According to WC, MnNi6Ga (P4/mmm) (-2.4% uniaxial strain along [001]) has a net magnetization of 0.6 μ_B/atom.

At the r2SCAN meta-GGA level, Cr₈Co₆PdPt (No. 10) (at the lattice parameters of Ti₈Co₆PdPt) shows a net magnetization of 1.7 μ_B/atom.

At the HISS level, Sc₂FeZn₄Ge₂ (No. 139) (at the lattice parameters of Sc₂FeAl₄Ge₂) shows a net magnetization of 0.3 μ_B/atom.

At the r2SCAN meta-GGA level, CrBiSe₂ (No. 166) shows a net magnetization of 0.0 μ_B/atom.

At the BEEF-vdW level, LiSmAg₂P₂ (No. 164) shows a net magnetization of 0.9 μ_B/atom.

According to r2SCAN meta-GGA, URuGa (No. 189) has a net magnetization of 0.7 μ_B/atom.

According to DFT (PBEsol), Fe₃MnPtNi₇ (No. 47) has a net magnetization of 1.4 μ_B/atom.

At the LDA (VWN) level, UIrGe₂ (No. 71) shows a net magnetization of 0.4 μ_B/atom.

According to r2SCAN meta-GGA, Co₂Pt₂Cu₃ (No. 12) (under biaxial strain of -0.75% in the (001) plane) has a net magnetization of 0.6 μ_B/atom.

At the r2SCAN+rVV10 level, Co5SnAs2 (Immm) shows a net magnetization of 0.6 μ_B/atom.

At the DFT (PBEsol) level, Fe₁₃Ga₃ (No. 38) (pressurized to 10 GPa) shows a net magnetization of 1.6 μ_B/atom.

According to DFT (PBEsol), La2MnCuSi4 (Amm2) has a net magnetization of 0.3 μ_B/atom.